Relaxed structures from a DFT study of Hf at the Σ5 (210)[001] symmetric tilt grain boundary in fcc Rh

They can include metastable forms and reference structures, such as a clean host or a free molecule. Learned potentials proposed many of the starting structures, and made any amorphous part.

A periodic cell (HfRh149), relaxed in r2SCAN with the first 25 atoms held:
150
Lattice="9.5015 -4.2492 0 0 8.4984 0 0 0 26.248" pbc="T T T"
Rh 6.651 -1.635 1.146
Rh 0.95 2.614 1.146
Rh 4.751 2.614 1.146
Rh 8.551 2.614 1.146
Rh 2.85 6.863 1.146
Rh 8.551 -3.368 1.787
Rh 2.85 0.881 1.787
Rh 6.651 0.881 1.787
Rh 0.95 5.13 1.787
Rh 4.751 5.13 1.787
Rh 8.551 -3.421 24.378
Rh 2.85 0.828 24.378
Rh 6.651 0.828 24.378
Rh 0.95 5.077 24.378
Rh 4.751 5.077 24.378
Rh 6.651 -1.704 25.025
Rh 0.95 2.545 25.025
Rh 4.751 2.545 25.025
Rh 8.551 2.545 25.025
Rh 2.85 6.794 25.025
Rh 0.95 0.021 26.214
Rh 4.751 0.021 26.214
Rh 8.551 0.021 26.214
Rh 2.85 4.27 26.214
Rh 6.651 4.27 26.214
Rh 4.751 -0.816 2.689
Rh 8.552 -0.816 2.689
Rh 2.85 3.434 2.689
Rh 6.651 3.433 2.69
Rh 0.95 7.682 2.69
Rh 6.651 -2.538 3.574
Rh 0.95 1.711 3.575
Rh 4.75 1.711 3.575
Rh 8.551 1.712 3.575
Rh 2.85 5.961 3.575
Rh 2.85 0.028 4.374
Rh 6.651 0.029 4.373
Rh 0.95 4.279 4.371
Rh 4.75 4.278 4.373
Rh 8.551 4.277 4.374
Rh 4.751 -1.675 5.24
Rh 8.551 -1.675 5.241
Rh 2.849 2.574 5.241
Rh 6.65 2.574 5.24
Rh 0.95 6.823 5.242
Rh 0.95 0.879 6.12
Rh 4.751 0.88 6.119
Rh 8.552 0.879 6.119
Rh 2.85 5.129 6.12
Rh 6.651 5.129 6.119
Rh 2.85 -0.809 6.906
Rh 6.651 -0.809 6.905
Rh 0.95 3.442 6.904
Rh 4.751 3.44 6.905
Rh 8.551 3.44 6.906
Rh 8.553 -2.505 7.784
Rh 2.85 1.744 7.784
Rh 6.652 1.744 7.786
Rh 0.951 5.992 7.787
Rh 4.751 5.993 7.786
Rh 0.95 0.039 8.655
Rh 4.751 0.04 8.65
Rh 8.553 0.042 8.655
Rh 2.849 4.291 8.655
Rh 6.651 4.289 8.651
Rh 6.654 -1.642 9.449
Rh 0.95 2.608 9.444
Rh 4.748 2.607 9.449
Rh 8.552 2.608 9.45
Rh 2.85 6.857 9.451
Rh 8.549 -3.367 10.335
Rh 2.852 0.882 10.334
Rh 6.65 0.88 10.334
Rh 0.95 5.136 10.345
Rh 4.751 5.129 10.334
Rh 4.748 -0.822 11.234
Rh 8.548 -0.817 11.246
Rh 2.854 3.433 11.246
Rh 6.653 3.427 11.234
Rh 0.95 7.686 11.25
Rh 6.651 -2.541 11.886
Rh 0.95 1.738 11.856
Rh 4.751 1.708 11.887
Rh 8.547 1.712 11.89
Rh 2.854 5.962 11.89
Rh 6.624 0.011 13.027
Rh 4.78 4.26 13.027
Rh 2.87 -0.022 13.082
Rh 0.951 4.233 13.097
Rh 8.533 4.227 13.081
Rh 0.95 1.598 14.22
Rh 6.646 -2.609 14.259
Rh 4.755 1.64 14.259
Rh 8.537 1.657 14.262
Rh 2.864 5.906 14.262
Rh 4.786 -0.893 14.886
Rh 8.528 -0.864 14.866
Rh 2.876 3.386 14.867
Rh 6.617 3.356 14.884
Rh 0.951 7.647 14.894
Rh 8.542 -3.448 15.793
Rh 2.859 0.801 15.794
Rh 6.644 0.828 15.816
Rh 0.95 5.1 15.797
Rh 4.758 5.078 15.816
Rh 6.668 -1.707 16.697
Rh 4.734 2.542 16.697
Rh 8.543 2.543 16.704
Hf 0.95 2.558 16.674
Rh 2.859 6.792 16.705
Rh 0.951 -0.051 17.504
Rh 4.759 -0.02 17.501
Rh 8.525 -0.007 17.503
Rh 2.877 4.242 17.504
Rh 6.644 4.229 17.501
Rh 8.536 -2.585 18.381
Rh 2.867 1.665 18.381
Rh 6.625 1.709 18.384
Rh 0.95 5.888 18.374
Rh 4.778 5.958 18.384
Rh 2.851 -0.878 19.253
Rh 6.656 -0.879 19.253
Rh 0.95 3.377 19.259
Rh 4.746 3.37 19.253
Rh 8.551 3.371 19.252
Rh 0.951 0.819 20.027
Rh 8.545 0.812 20.04
Rh 2.857 5.061 20.039
Rh 4.773 0.801 20.065
Rh 6.629 5.05 20.066
Rh 4.751 -1.737 20.931
Rh 8.553 -1.74 20.923
Rh 2.849 2.51 20.923
Rh 6.651 2.512 20.93
Rh 0.95 6.759 20.92
Rh 2.848 -0.033 21.789
Rh 6.654 -0.037 21.789
Rh 0.95 4.225 21.821
Rh 4.747 4.212 21.789
Rh 8.553 4.216 21.789
Rh 6.653 -2.603 22.593
Rh 4.749 1.647 22.593
Rh 0.95 1.655 22.583
Rh 8.551 1.651 22.587
Rh 2.852 5.901 22.587
Rh 4.751 -0.872 23.479
Rh 8.548 -0.873 23.476
Rh 2.855 3.376 23.476
Rh 6.651 3.377 23.478
Rh 0.951 7.628 23.475

A slab (HfRh149, net moment 7.7 μB), relaxed in r2SCAN with the first 25 atoms held:
150
Lattice="9.5015 -4.2492 0 0 8.4984 0 0 0 37.74" pbc="T T F"
Rh 8.548 -3.457 17.471
Rh 2.847 0.792 17.471
Rh 6.647 0.792 17.471
Rh 0.946 5.041 17.471
Rh 4.747 5.041 17.471
Rh 6.647 -1.758 18.122
Rh 0.947 2.491 18.122
Rh 4.747 2.491 18.122
Rh 8.548 2.491 18.122
Rh 2.847 6.74 18.122
Rh 0.947 0.028 19.313
Rh 4.747 0.028 19.313
Rh 8.548 0.028 19.313
Rh 2.847 4.278 19.313
Rh 6.647 4.278 19.313
Rh 6.647 -1.56 20.485
Rh 0.947 2.688 20.485
Rh 4.747 2.688 20.485
Rh 8.548 2.688 20.485
Rh 2.847 6.938 20.485
Rh 8.548 -3.306 21.118
Rh 2.847 0.943 21.118
Rh 6.647 0.943 21.118
Rh 0.946 5.192 21.118
Rh 4.747 5.192 21.118
Rh 2.846 -0.075 6.494
Rh 6.646 -0.075 6.494
Rh 0.945 4.174 6.494
Rh 4.746 4.174 6.494
Rh 8.546 4.174 6.494
Rh 6.646 -2.635 7.256
Rh 0.945 1.614 7.256
Rh 4.746 1.614 7.256
Rh 8.546 1.614 7.256
Rh 2.845 5.863 7.256
Rh 4.745 -0.954 8.012
Rh 8.546 -0.954 8.012
Rh 2.845 3.295 8.012
Rh 6.645 3.295 8.012
Rh 0.944 7.545 8.012
Rh 8.546 -3.464 8.924
Rh 2.845 0.785 8.924
Rh 6.646 0.785 8.923
Rh 0.945 5.035 8.923
Rh 4.746 5.035 8.923
Rh 6.646 -1.754 9.776
Rh 0.945 2.495 9.776
Rh 4.746 2.495 9.776
Rh 8.546 2.495 9.776
Rh 2.845 6.744 9.776
Rh 0.946 -0.071 10.595
Rh 4.746 -0.071 10.595
Rh 8.547 -0.07 10.595
Rh 2.846 4.179 10.595
Rh 6.646 4.179 10.595
Rh 8.547 -2.623 11.459
Rh 2.846 1.626 11.459
Rh 6.646 1.626 11.459
Rh 0.945 5.875 11.459
Rh 4.746 5.875 11.459
Rh 2.846 -0.931 12.316
Rh 6.647 -0.931 12.317
Rh 0.946 3.318 12.316
Rh 4.747 3.318 12.317
Rh 8.547 3.318 12.316
Rh 0.946 0.76 13.127
Rh 4.746 0.76 13.127
Rh 8.547 0.76 13.127
Rh 2.846 5.01 13.127
Rh 6.647 5.01 13.127
Rh 4.747 -1.781 14.018
Rh 8.547 -1.781 14.018
Rh 2.846 2.468 14.018
Rh 6.647 2.468 14.018
Rh 0.946 6.717 14.018
Rh 2.847 -0.082 14.872
Rh 6.648 -0.083 14.872
Rh 0.947 4.167 14.872
Rh 4.747 4.167 14.872
Rh 8.548 4.167 14.872
Rh 6.647 -2.648 15.671
Rh 0.946 1.601 15.67
Rh 4.747 1.601 15.671
Rh 8.547 1.601 15.671
Rh 2.846 5.851 15.671
Rh 4.747 -0.913 16.567
Rh 8.548 -0.912 16.568
Rh 2.847 3.337 16.567
Rh 6.648 3.337 16.567
Rh 0.947 7.586 16.567
Rh 4.747 -0.754 22.034
Rh 8.545 -0.756 22.037
Rh 2.85 3.494 22.037
Rh 6.648 3.496 22.034
Rh 0.947 7.744 22.038
Rh 6.649 -2.474 22.906
Rh 0.947 1.781 22.914
Rh 4.747 1.775 22.907
Rh 8.546 1.778 22.913
Rh 2.848 6.027 22.913
Rh 2.845 0.093 23.714
Rh 6.65 0.089 23.717
Rh 0.947 4.348 23.694
Rh 4.745 4.339 23.717
Rh 8.55 4.343 23.714
Rh 4.746 -1.614 24.587
Rh 8.547 -1.618 24.598
Rh 2.847 2.632 24.598
Rh 6.647 2.635 24.587
Rh 0.946 6.882 24.599
Rh 4.766 0.928 25.436
Rh 6.629 5.177 25.435
Rh 0.947 0.947 25.47
Rh 8.54 0.938 25.463
Rh 2.854 5.187 25.463
Rh 2.847 -0.751 26.273
Rh 6.653 -0.751 26.279
Rh 0.946 3.503 26.262
Rh 4.739 3.499 26.278
Rh 8.546 3.499 26.273
Rh 8.537 -2.457 27.139
Rh 2.855 1.792 27.139
Rh 6.621 1.835 27.131
Rh 0.945 6.016 27.14
Rh 4.772 6.085 27.131
Rh 0.945 0.1 27.986
Rh 4.753 0.119 27.982
Rh 8.538 0.122 27.994
Rh 2.855 4.372 27.994
Rh 6.64 4.367 27.983
Rh 6.668 -1.59 28.824
Rh 4.724 2.659 28.825
Rh 8.54 2.664 28.818
Rh 2.853 6.913 28.818
Hf 0.945 2.665 28.932
Rh 6.64 0.931 29.712
Rh 0.945 5.238 29.736
Rh 4.752 5.18 29.713
Rh 8.528 -3.342 29.761
Rh 2.863 0.907 29.762
Rh 4.787 -0.775 30.512
Rh 6.604 3.474 30.513
Rh 0.946 7.779 30.517
Rh 8.495 -0.73 30.569
Rh 2.898 3.518 30.567
Rh 6.627 -2.477 31.273
Rh 0.945 1.767 31.347
Rh 4.768 1.772 31.273
Rh 8.529 1.832 31.26
Rh 2.865 6.081 31.26

A slab (HfRh149, net moment 5.3 μB), relaxed in r2SCAN with the first 25 atoms held:
150
Lattice="9.5015 -4.2492 0 0 8.4984 0 0 0 37.74" pbc="T T F"
Rh 8.548 -3.457 17.471
Rh 2.847 0.792 17.471
Rh 6.647 0.792 17.471
Rh 0.946 5.041 17.471
Rh 4.747 5.041 17.471
Rh 6.647 -1.758 18.122
Rh 0.947 2.491 18.122
Rh 4.747 2.491 18.122
Rh 8.548 2.491 18.122
Rh 2.847 6.74 18.122
Rh 0.947 0.028 19.313
Rh 4.747 0.028 19.313
Rh 8.548 0.028 19.313
Rh 2.847 4.278 19.313
Rh 6.647 4.278 19.313
Rh 6.647 -1.56 20.485
Rh 0.947 2.688 20.485
Rh 4.747 2.688 20.485
Rh 8.548 2.688 20.485
Rh 2.847 6.938 20.485
Rh 8.548 -3.306 21.118
Rh 2.847 0.943 21.118
Rh 6.647 0.943 21.118
Rh 0.946 5.192 21.118
Rh 4.747 5.192 21.118
Rh 2.846 -0.076 6.494
Rh 6.646 -0.076 6.494
Rh 0.945 4.174 6.494
Rh 4.746 4.174 6.494
Rh 8.546 4.174 6.494
Rh 6.646 -2.635 7.256
Rh 0.945 1.614 7.256
Rh 4.746 1.614 7.256
Rh 8.546 1.614 7.256
Rh 2.845 5.863 7.256
Rh 4.745 -0.954 8.012
Rh 8.545 -0.954 8.012
Rh 2.845 3.295 8.012
Rh 6.645 3.295 8.012
Rh 0.944 7.544 8.012
Rh 8.546 -3.464 8.923
Rh 2.845 0.785 8.923
Rh 6.646 0.785 8.923
Rh 0.945 5.034 8.923
Rh 4.745 5.034 8.923
Rh 6.646 -1.754 9.775
Rh 0.945 2.495 9.775
Rh 4.746 2.495 9.776
Rh 8.546 2.495 9.775
Rh 2.845 6.744 9.776
Rh 0.945 -0.071 10.595
Rh 4.746 -0.071 10.595
Rh 8.547 -0.071 10.595
Rh 2.846 4.179 10.595
Rh 6.646 4.178 10.595
Rh 8.546 -2.624 11.459
Rh 2.846 1.626 11.459
Rh 6.646 1.626 11.459
Rh 0.945 5.875 11.459
Rh 4.746 5.875 11.459
Rh 2.846 -0.932 12.316
Rh 6.647 -0.931 12.316
Rh 0.946 3.318 12.316
Rh 4.747 3.318 12.316
Rh 8.547 3.318 12.316
Rh 0.946 0.76 13.127
Rh 4.746 0.76 13.127
Rh 8.547 0.76 13.127
Rh 2.846 5.009 13.127
Rh 6.647 5.01 13.127
Rh 4.747 -1.781 14.018
Rh 8.547 -1.781 14.018
Rh 2.846 2.468 14.018
Rh 6.647 2.468 14.017
Rh 0.946 6.717 14.018
Rh 2.847 -0.082 14.872
Rh 6.648 -0.083 14.872
Rh 0.947 4.167 14.872
Rh 4.748 4.167 14.872
Rh 8.548 4.167 14.872
Rh 6.647 -2.648 15.671
Rh 0.946 1.601 15.671
Rh 4.747 1.601 15.67
Rh 8.547 1.601 15.67
Rh 2.846 5.85 15.67
Rh 4.747 -0.913 16.567
Rh 8.548 -0.913 16.567
Rh 2.848 3.337 16.567
Rh 6.648 3.337 16.567
Rh 0.947 7.586 16.567
Rh 4.747 -0.756 22.035
Rh 8.548 -0.757 22.035
Rh 2.847 3.494 22.036
Rh 6.648 3.494 22.035
Rh 0.947 7.743 22.035
Rh 6.648 -2.471 22.91
Rh 0.946 1.778 22.91
Rh 4.748 1.776 22.91
Rh 8.548 1.774 22.91
Rh 2.846 6.025 22.91
Rh 2.848 0.091 23.708
Rh 6.646 0.09 23.717
Rh 0.949 4.34 23.717
Rh 4.747 4.34 23.709
Rh 8.548 4.342 23.713
Rh 4.751 -1.617 24.589
Rh 8.548 -1.614 24.599
Rh 2.843 2.633 24.588
Rh 6.646 2.635 24.591
Rh 0.946 6.884 24.591
Rh 8.548 0.943 25.436
Rh 0.944 0.941 25.455
Rh 4.752 0.935 25.458
Rh 2.843 5.184 25.457
Rh 6.65 5.19 25.454
Rh 2.846 -0.751 26.263
Rh 6.653 -0.754 26.286
Rh 0.939 3.495 26.287
Rh 4.747 3.498 26.263
Rh 8.547 3.495 26.274
Rh 2.859 1.795 27.116
Rh 6.649 1.798 27.14
Rh 0.944 6.047 27.139
Rh 4.734 6.043 27.117
Rh 8.547 -2.442 27.16
Rh 0.947 0.113 27.975
Rh 4.756 0.109 27.98
Rh 8.547 0.102 28.022
Rh 2.835 4.358 27.98
Rh 6.645 4.362 27.975
Rh 6.659 -1.599 28.844
Rh 0.934 2.65 28.844
Rh 8.547 2.625 28.825
Rh 4.719 2.674 28.801
Rh 2.873 6.923 28.801
Rh 8.546 -3.36 29.713
Rh 2.86 0.925 29.698
Rh 6.641 0.94 29.727
Rh 0.95 5.19 29.728
Rh 4.731 5.174 29.698
Rh 4.766 -0.765 30.499
Rh 2.826 3.485 30.5
Rh 6.613 3.488 30.468
Rh 0.98 7.737 30.468
Hf 8.546 -0.709 30.717
Rh 4.729 1.797 31.248
Rh 2.864 6.047 31.248
Rh 6.628 -2.476 31.298
Rh 0.965 1.774 31.298
Rh 8.548 1.913 31.312

A slab (HfRh149, net moment 7.3 μB), relaxed in r2SCAN with the first 25 atoms held:
150
Lattice="9.5015 -4.2492 0 0 8.4984 0 0 0 37.74" pbc="T T F"
Rh 8.548 -3.457 17.471
Rh 2.847 0.792 17.471
Rh 6.647 0.792 17.471
Rh 0.946 5.041 17.471
Rh 4.747 5.041 17.471
Rh 6.647 -1.758 18.122
Rh 0.947 2.491 18.122
Rh 4.747 2.491 18.122
Rh 8.548 2.491 18.122
Rh 2.847 6.74 18.122
Rh 0.947 0.028 19.313
Rh 4.747 0.028 19.313
Rh 8.548 0.028 19.313
Rh 2.847 4.278 19.313
Rh 6.647 4.278 19.313
Rh 6.647 -1.56 20.485
Rh 0.947 2.688 20.485
Rh 4.747 2.688 20.485
Rh 8.548 2.688 20.485
Rh 2.847 6.938 20.485
Rh 8.548 -3.306 21.118
Rh 2.847 0.943 21.118
Rh 6.647 0.943 21.118
Rh 0.946 5.192 21.118
Rh 4.747 5.192 21.118
Rh 6.595 -0.041 6.415
Rh 0.996 4.208 6.415
Rh 2.901 -0.131 6.503
Rh 4.691 4.118 6.503
Rh 8.547 4.307 6.459
Rh 6.577 -2.646 7.221
Rh 1.014 1.604 7.221
Rh 8.547 1.701 7.206
Rh 4.712 1.623 7.268
Rh 2.88 5.872 7.269
Hf 8.546 -0.946 7.856
Rh 4.781 -0.956 8.032
Rh 2.809 3.293 8.032
Rh 6.644 3.308 7.99
Rh 0.946 7.557 7.99
Rh 8.546 -3.466 8.917
Rh 2.847 0.776 8.936
Rh 6.654 0.791 8.895
Rh 0.937 5.041 8.895
Rh 4.743 5.024 8.936
Rh 6.647 -1.767 9.777
Rh 0.944 2.482 9.778
Rh 4.728 2.51 9.778
Rh 8.546 2.463 9.761
Rh 2.864 6.759 9.778
Rh 0.941 -0.079 10.591
Rh 4.756 -0.07 10.599
Rh 8.547 -0.077 10.579
Rh 2.835 4.179 10.599
Rh 6.651 4.17 10.591
Rh 8.546 -2.621 11.449
Rh 2.859 1.617 11.475
Rh 6.647 1.621 11.45
Rh 0.944 5.87 11.451
Rh 4.733 5.866 11.475
Rh 2.846 -0.93 12.319
Rh 6.653 -0.931 12.312
Rh 0.94 3.318 12.312
Rh 4.747 3.32 12.318
Rh 8.547 3.313 12.309
Rh 0.944 0.761 13.124
Rh 4.751 0.759 13.124
Rh 2.841 5.008 13.125
Rh 6.649 5.011 13.124
Rh 8.547 0.769 13.15
Rh 4.747 -1.782 14.02
Rh 8.547 -1.778 14.017
Rh 2.845 2.467 14.021
Rh 6.644 2.47 14.014
Rh 0.948 6.719 14.014
Rh 2.848 -0.081 14.874
Rh 6.646 -0.082 14.873
Rh 0.949 4.167 14.873
Rh 4.747 4.168 14.874
Rh 8.548 4.167 14.87
Rh 6.647 -2.648 15.67
Rh 0.946 1.601 15.67
Rh 4.748 1.602 15.672
Rh 8.547 1.601 15.671
Rh 2.845 5.851 15.672
Rh 4.747 -0.912 16.568
Rh 8.548 -0.913 16.57
Rh 2.848 3.337 16.568
Rh 6.648 3.338 16.567
Rh 0.947 7.587 16.567
Rh 4.747 -0.757 22.038
Rh 8.548 -0.757 22.038
Rh 2.847 3.493 22.038
Rh 6.648 3.492 22.038
Rh 0.947 7.741 22.038
Rh 6.648 -2.474 22.91
Rh 0.947 1.775 22.91
Rh 4.747 1.775 22.91
Rh 8.548 1.775 22.911
Rh 2.847 6.024 22.91
Rh 2.847 0.09 23.712
Rh 6.648 0.09 23.712
Rh 0.947 4.339 23.712
Rh 4.747 4.339 23.712
Rh 8.548 4.339 23.712
Rh 4.747 -1.618 24.595
Rh 8.547 -1.618 24.595
Rh 2.846 2.631 24.595
Rh 6.647 2.631 24.595
Rh 0.946 6.881 24.595
Rh 0.947 0.937 25.454
Rh 4.747 0.937 25.454
Rh 8.548 0.937 25.454
Rh 2.847 5.186 25.454
Rh 6.648 5.186 25.454
Rh 2.846 -0.752 26.27
Rh 6.647 -0.752 26.27
Rh 0.946 3.497 26.27
Rh 4.746 3.497 26.27
Rh 8.547 3.497 26.27
Rh 8.547 -2.447 27.141
Rh 2.846 1.802 27.141
Rh 6.647 1.802 27.141
Rh 0.946 6.051 27.141
Rh 4.747 6.051 27.141
Rh 0.946 0.113 27.977
Rh 4.746 0.113 27.977
Rh 8.547 0.113 27.977
Rh 2.846 4.362 27.977
Rh 6.646 4.362 27.977
Rh 6.647 -1.593 28.814
Rh 0.946 2.657 28.814
Rh 4.746 2.657 28.814
Rh 8.547 2.657 28.814
Rh 2.846 6.906 28.813
Rh 8.546 -3.331 29.726
Rh 2.845 0.918 29.726
Rh 6.646 0.918 29.726
Rh 0.945 5.167 29.726
Rh 4.745 5.167 29.726
Rh 4.746 -0.764 30.488
Rh 8.547 -0.764 30.488
Rh 2.846 3.486 30.488
Rh 6.646 3.486 30.488
Rh 0.946 7.735 30.488
Rh 6.647 -2.457 31.246
Rh 0.946 1.792 31.246
Rh 4.747 1.792 31.246
Rh 8.547 1.792 31.246
Rh 2.846 6.041 31.246
